{"formula": "LiAgIn2", "sg": "Fm-3m", "xc": "PBEsol", "density of electronic states g(E) within roughly 0.2 eV on either side of the Fermi level [states/eV per atom]": 0.296, "average band velocity magnitude at EF [10⁵ m/s]": 12.48, "Drude ħω_p (rms average over x, y and z) [eV]": 7.766, "ρ × λ (directional average) [10⁻¹⁶ Ω m²]": 10.28}
{"formula": "Pd5SiAs", "sg": "P4/mmm", "xc": "PBEsol+SOC", "density of electronic states g(E) within roughly 0.2 eV on either side of the Fermi level [states/eV per atom]": 0.439}
{"formula": "TaNbMoSi6", "sg": "P2", "xc": "rev-vdW-DF2", "density of electronic states g(E) within roughly 0.2 eV on either side of the Fermi level [states/eV per atom]": 0.300}
{"formula": "TiNb4", "sg": "C2/m", "xc": "PBEsol", "density of electronic states g(E) within roughly 0.2 eV on either side of the Fermi level [states/eV per atom]": 1.496}
{"formula": "VNi2Ga", "sg": "P4/mmm", "xc": "PBEsol", "density of electronic states g(E) within roughly 0.2 eV on either side of the Fermi level [states/eV per atom]": 0.948, "average band velocity magnitude at EF [10⁵ m/s]": 3.138, "Hill shear modulus [GPa]": 77.32, "E_VRH [GPa]": 205.5, "elastic constant C11 [GPa]": 287.1, "elastic constant C12 [GPa]": 130.2}
{"formula": "MoAs2", "sg": "C2/m", "case": "started as C2/m", "xc": "MS0", "density of electronic states g(E) within roughly 0.2 eV on either side of the Fermi level [states/eV per atom]": 0.317}
{"formula": "MoPAs", "sg": "Cmc2_1", "case": "(001) plane strained biaxially by -1.5%", "xc": "LAK", "density of electronic states g(E) within roughly 0.2 eV on either side of the Fermi level [states/eV per atom]": 0.140}
{"formula": "1T-NbSe2", "sg": "P-3m1", "case": "at 2 GPa", "xc": "r²SCAN+D3(BJ)", "density of electronic states g(E) within roughly 0.2 eV on either side of the Fermi level [states/eV per atom]": 0.563, "average band velocity magnitude at EF [10⁵ m/s]": 4.861}
{"formula": "Zr2GaSb3", "sg": "P-4m2", "case": "+3.6% shear strain between [100] and [001]", "xc": "PBEsol", "density of electronic states g(E) within roughly 0.2 eV on either side of the Fermi level [states/eV per atom]": 0.369, "E_strained − E_unstrained [meV per atom]": 5.589, "τ [GPa]": 2.253}
{"formula": "HfTiTa4", "sg": "F-43m", "case": "on the lattice of HfZrTa4", "xc": "r2SCAN", "density of electronic states g(E) within roughly 0.2 eV on either side of the Fermi level [states/eV per atom]": 2.417, "Drude ħω_p (rms average over x, y and z) [eV]": 3.998, "ρ × λ (directional average) [10⁻¹⁶ Ω m²]": 7.236}
{"formula": "Nb4AsP3", "sg": "C2", "case": "under biaxial strain of +1.5% in the (001) plane, other dimensions fixed", "xc": "PBEsol", "density of electronic states g(E) within roughly 0.2 eV on either side of the Fermi level [states/eV per atom]": 0.130, "E_strained − E_unstrained [meV per atom]": 10.45, "mean in-plane normal stress in the tension-positive convention [GPa]": 6.707}
{"formula": "MgYPtGe2", "sg": "I-4m2", "xc": "WC", "density of electronic states g(E) within roughly 0.2 eV on either side of the Fermi level [states/eV per atom]": 0.200}
{"formula": "Sc2N", "sg": "R-3m", "xc": "r2SCAN", "density of electronic states g(E) within roughly 0.2 eV on either side of the Fermi level [states/eV per atom]": 0.768, "Drude ħω_p (rms average over x, y and z) [eV]": 2.902, "Drude ħω_p (ab-plane component) [eV]": 3.345, "c-axis Drude plasma frequency [eV]": 1.698, "ρ × λ (directional average) [10⁻¹⁶ Ω m²]": 16.19, "in-plane ρλ product [10⁻¹⁶ Ω m²]": 12.32}
{"formula": "HfTi2C", "sg": "Cmmm", "xc": "PBEsol+SOC", "density of electronic states g(E) within roughly 0.2 eV on either side of the Fermi level [states/eV per atom]": 0.819}
{"formula": "Nb2RuCo", "sg": "P4/mmm", "xc": "PBEsol", "density of electronic states g(E) within roughly 0.2 eV on either side of the Fermi level [states/eV per atom]": 1.177, "average band velocity magnitude at EF [10⁵ m/s]": 4.126, "Hill shear modulus [GPa]": 52.21, "E_VRH [GPa]": 145.9, "elastic constant C11 [GPa]": 273.2, "elastic constant C12 [GPa]": 211.1}
{"formula": "ScNbCo4", "sg": "F-43m", "xc": "optPBE-vdW", "density of electronic states g(E) within roughly 0.2 eV on either side of the Fermi level [states/eV per atom]": 1.330}
{"formula": "HfTiSi", "sg": "P4/nmm", "xc": "SCAN", "density of electronic states g(E) within roughly 0.2 eV on either side of the Fermi level [states/eV per atom]": 0.781}
{"formula": "MgScCu2", "sg": "Fm-3m", "case": "-2% biaxial strain in the (111) plane", "xc": "PBEsol", "density of electronic states g(E) within roughly 0.2 eV on either side of the Fermi level [states/eV per atom]": 0.673, "average band velocity magnitude at EF [10⁵ m/s]": 4.887, "E_strained − E_unstrained [meV per atom]": 7.637, "mean in-plane normal stress in the tension-positive convention [GPa]": -3.964}
{"formula": "GeTa3C3Sn", "sg": "Amm2", "xc": "PBEsol", "density of electronic states g(E) within roughly 0.2 eV on either side of the Fermi level [states/eV per atom]": 0.386, "Hill shear modulus [GPa]": 29.07, "E_VRH [GPa]": 81.39, "Poisson's ratio (Hill)": 0.400, "longitudinal sound speed in the polycrystalline material [km s⁻¹]": 4.251, "S-wave velocity of the polycrystalline material [km s⁻¹]": 1.736}
{"formula": "FePt2Hg", "sg": "P4/mmm", "case": "using the FePt2Zn cell parameters", "xc": "r2SCAN", "density of electronic states g(E) within roughly 0.2 eV on either side of the Fermi level [states/eV per atom]": 0.525, "average band velocity magnitude at EF [10⁵ m/s]": 5.223, "spin polarisation near the Fermi level [%]": -63.01, "largest local spin magnetic moment μ_spin [μB]": 3.260}
{"formula": "NiAu2AgIn", "sg": "P3m1", "xc": "TM", "density of electronic states g(E) within roughly 0.2 eV on either side of the Fermi level [states/eV per atom]": 0.495}
{"formula": "La3PS2", "sg": "Immm", "case": "using the Y3PS2 cell parameters", "xc": "MS1", "density of electronic states g(E) within roughly 0.2 eV on either side of the Fermi level [states/eV per atom]": 0.344}
{"formula": "α-elemental tin", "case": "(001) plane strained biaxially by +3%", "xc": "PBEsol", "density of electronic states g(E) within roughly 0.2 eV on either side of the Fermi level [states/eV per atom]": 0.100, "E_strained − E_unstrained [meV per atom]": 10.59, "mean in-plane normal stress in the tension-positive convention [GPa]": 1.601}
{"formula": "WV3C4", "sg": "P-6m2", "case": "on the lattice of WMo3C4", "xc": "r2SCAN", "density of electronic states g(E) within roughly 0.2 eV on either side of the Fermi level [states/eV per atom]": 0.861}